Calculated properties

- Ag3AsSe4 (Pmn21), (100) surface, 4.0 Å film: HSE surface energy per unit area 0.32 J/m²